DFT results

- cubic MgCu6O8 (magnesium copper oxide) (Fm-3m), neutral O self-interstitial, 30-site supercell: DFT-HSE06 density of states within about 0.4 eV of the Fermi energy 0.347 states/eV per atom
- orthorhombic MgCdZn3Te5 (magnesium cadmium zinc telluride) (Imm2), (100) surface, 8.8 Å thick: MS0 calculated smallest direct gap 2.008 eV